At the HSE06 level, NiCd2Zn3O6 (space group R3) (remark: doubtful) shows a computed energy gap of 1.19 eV.
According to r²SCAN, SrCuAsF (space group P4/nmm) (+3.38% shear strain between [100] and [001]) has a computed energy gap of 0.00 eV.
At the HSE06+D3(BJ) level, W2Zr2S7Se (space group P3m1) shows a computed energy gap of 0.00 eV.
At the HSE06 level, KIrS2 (space group R3m) shows a computed energy gap of 2.32 eV.
According to DD-PBE0, α-BeCl2 (space group Ibam) has a computed energy gap of 9.60 eV.
As measured, unstrained HfSiO4 (amorphous) has a band gap of 6.0 eV. According to GW (G₀W₀@HSE06), HfSiO4 (hafnium(IV) silicate) (space group P63mc) (in the TiSiO4 lattice) has a computed energy gap of 7.65 eV.
At the HSE06 level, Sr2Ca2Cd2P2BiSb (space group Cm) shows a computed energy gap of 0.97 eV.
At the BEEF-vdW level, Na2Cu2SnTe4 (space group C2/m) shows a computed energy gap of 0.00 eV.
At the HSE06 level, zinc-blende germanium carbide shows a computed energy gap of 2.39 eV.
As measured, unstrained Bi (R-3m) has a smallest direct gap of 0.01 eV (semimetal, gap at L point, approximate). According to HSE12s, rhombohedral elemental bismuth (ε_[1-100] = +1.5%, uniaxial) has a computed energy gap of 0.00 eV.
According to SOGGA11, TaRh2B4 (space group Immm) has a computed energy gap of 0.00 eV.
At the HSE06 level, NbMo2Ru (space group Ama2) shows a computed energy gap of 0.00 eV.
At the HSE06 level, WNi2 (space group P6/mmm) shows a computed energy gap of 0.00 eV.
According to HSE06, Mg2Cd3S5 (space group Imm2) (-1% biaxial strain in the (100) plane) has a computed energy gap of 2.84 eV.
According to HSE06, ordered Sn0.5Ge1.5C (space group P3m1) (-1.6% equibiaxial strain in (0001)) has a computed energy gap of 0.00 eV.
According to PBEsol+U, SrWF6 (space group P312) has a computed energy gap of 0.00 eV.
According to RS-DDH+SOC, Hf3Pt2SSe9 (space group P3m1) (uniaxial ε_[1-100] = +1%, ε_⊥ = 0) has a computed energy gap of 0.59 eV.
According to r²SCAN-L, HfRu2P2 (space group I4/mmm) has a computed energy gap of 0.00 eV.
At the PBE0 level, Ga4PAs2Sb (space group Pmm2) shows a computed energy gap of 1.68 eV.
According to HSE06, La4N2O3 (space group C2/m) has a computed energy gap of 2.60 eV.
According to DD-r²SCANH, InAl4P3As2 (space group Imm2) (-1.2% biaxial strain in the (001) plane) has a computed energy gap of 2.36 eV.
According to HISS, CoSi2Al6 (space group P-62m) (in the CoGa2Al6 lattice) has a computed energy gap of 0.00 eV.
When unstrained ZnO (P63mc) is measured, the band gap is 3.37 eV (300 K). At the DD-RSH-CAM level, rock-salt ZnO (space group Fm-3m) (-0.75% uniaxial strain along [001]) shows a computed energy gap of 3.70 eV.
According to HSEsol, Cd2CuZnO4 (space group P-42m) (remark: doubtful) has a computed energy gap of 1.58 eV.
According to r²SCAN, NaAgS (space group P-6m2) (remark: doubtful: the gap is so narrow that the bands may be crossed or inverted) has a computed energy gap of 0.13 eV.
According to TM, CdZn4Se4Te (space group Imm2) has a computed energy gap of 0.87 eV.
At the HSE06 level, Cd4SSe2Te (space group C2/m) shows a computed energy gap of 0.00 eV.
At the DD-RSH-CAM level, ZnSnF6 (zinc hexafluorostannate) (space group R-3) (+1.5% equibiaxial strain in (0001)) shows a computed energy gap of 10.77 eV.
At the r²SCAN level, TaInF6 (space group Fm-3m) shows a computed energy gap of 4.11 eV.
According to HISS, MgZr3 (space group I4/mmm) has a computed energy gap of 0.00 eV.
According to LDA, NaRb2TlF6 (space group R-3) (-1.5% equibiaxial strain in (0001)) has a computed energy gap of 3.65 eV.
According to rev-vdW-DF2, Ta3ZrN4 (space group P-6m2) has a computed energy gap of 0.00 eV.